Calculated properties

H interstitial near where Al₂O₃ meets the (0001) face of Al₀.₂₅Ga₀.₇₅N, 5.0 Å into amorphous Al₂O₃ from interface 1, Ga face (0001) of Al₀.₂₅Ga₀.₇₅N against Al₂O₃, bonded to 1 O at charge +1 and to 2 Al at charge -1 by HISS (remark: one site in one model; shallow levels aren't counted; its depth differs with its charge) → stable charge with the Fermi level at the VBM of Al0.25Ga0.75N 1 e, stable charge with the Fermi level at the CBM of Al0.25Ga0.75N -1 e